r²SCAN+rVV10 predicts that LiMg4Pd4GeSb3 (R3m) has a bulk modulus of 91 GPa.
r²SCAN+rVV10 predicts that MgSb2I2 (R-3m) has a volumetric mass density of 4.88 g/cm³, a decomposition energy ΔEd (compound minus competing phases) of 40 meV per atom and an atomisation energy per atom of 2.76 eV/atom.
r²SCAN+rVV10 predicts that BaBi2 (P21/c) (no spin) has a mean atomic volume of 40.3 Å³/atom.
DFT (r2SCAN) predicts that the (201) facet of ZrY3N4 (Cmmm) has a work function φ of 1.83 eV.
DFT (PBEsol) predicts that the (211) facet of Zn2TiLi (Fm-3m) has a work function φ of 3.75 eV.
DFT (r2SCAN) gives CuTiO3 (copper titanate) (P-1) a volumetric mass density of 5.03 g/cm³, a decomposition energy ΔEd (compound minus competing phases) of 50 meV per atom and an atomisation energy per atom of 5.67 eV/atom.
DFT (r2SCAN) predicts that CoFe7 (Im-3m) has a mean atomic volume of 11.5 Å³/atom.
hybrid DFT (HSE06) gives NaCa2Mg2V3O12 (I41/acd) a theoretical band gap Eg of 5.12 eV.